RbAlPH in P63mc, (11-20) surface, 4.0 Å film
functional: WC
remark: doubtful: it includes the strain energy of another functional's geometry
γ_surf: 0.49 J/m2

(100)-oriented ZrNi2Si2 surface in P4/nmm, 7.6 Å slab
functional: PET-OMat-S (machine-learned potential)
γ_surf: 1.88 J/m2